Computed values

r2SCAN ΔSCF gives the (Mg_B–C_B) defect complex in c-BN (charge -2, atom: C with 3 N at 1.41 to 1.53 Å and 1 B at 1.59 Å, part of the defect) (remark: such values missed their lab check) a C 1s core-level shift with respect to C_N in the -1 charge state of 4.54 eV, an initial-state C 1s binding-energy shift with respect to the C_N defect with charge -1 of 4.83 eV and a core-hole screening contribution to the C 1s binding-energy shift with respect to substitutional C_N with charge -1 of -0.29 eV.
optB88-vdW//rev-vdW-DF2 predicts that the reaction H2* → 2 H* on Al/Cu-terminated θ-CuAl2(101) (remark: not checked against measurements) has a reaction energy for separately adsorbed reactants and products of -0.41 eV.